Computed values

Within r2SCAN+rVV10, (cyclopentadienyl)tris(dimethylamido)hafnium adsorbed on a full inhibitor layer of diethyl sulfide (bound by Et2S → C4H9S* + ½ H2; 2.7 per nm²), less one molecule per cell, on bare Cu(111) (1.48 nm² cell) is found to have a d(C_ads–Cu_surf), shortest of 2.72 Å, a height of the precursor Hf atom above the topmost heavy atom of the undisturbed layer of 1.4 Å and a net Bader charge of the adsorbed molecule of 0.00 e.